monoclinic HfO2, Cu-Mg pair (Cu_{i}–Mg_{Hf}), charge 0, spin 1/2, about C1 symmetry, nucleus: Hf with 7 O at 2.07 to 2.22 Å and 1 Cu at 2.65 Å, 2.65 Å from the atom with the most spin by r2SCAN on HSE06 geometries (remark: hardly checked against measurements for such a metal; the isotropic part lacks core polarization) -> isotropic ¹⁷⁷Hf hyperfine coupling a -5.07 MHz, axial ¹⁷⁷Hf hyperfine coupling b (A∥ = a + 2b) -0.28 MHz